First-principles data

LaSi2Sb in P4/mmm by HSE06 -> highest zone-centre vibration of the computed cell 227.0 cm⁻¹
Sn3Pb2S2Se3 in Imm2 by PBEsol (remark: doubtful: differences from other cells or methods may come from unequal k-meshes, smearings or other settings) -> highest zone-centre vibration of the computed cell 199.3 cm⁻¹
TlInPbBr2I2 in Cm by HSE06 -> highest zone-centre vibration of the computed cell 113.4 cm⁻¹, energy of mixing from In2PbBr2I2 and Tl2PbBr2I2 in the C2/m structure -0.314 meV/atom
tetragonal MnN, -3% uniaxial strain along [110] by MACE-MPA-0 (machine-learned potential) (remark: doubtful) -> highest zone-centre vibration of the computed cell 371.9 cm⁻¹, energy relative to the unstrained cell 4.196 meV/atom, uniaxial stress, positive in tension -5.207 GPa
B2 CoAl by PET-OMat-S (machine-learned potential) -> highest zone-centre vibration of the computed cell 382.9 cm⁻¹
CaIn2Si2 in C2/m by PET-MAD-S 1.6 (machine-learned potential) -> highest zone-centre vibration of the computed cell 305.2 cm⁻¹
SrSbN in P2_1/m by PBEsol -> highest zone-centre vibration of the computed cell 640.3 cm⁻¹
CsKCu2Cd2S4 in Cmm2 by PET-OMAD-S (machine-learned potential) -> highest zone-centre vibration of the computed cell 399.7 cm⁻¹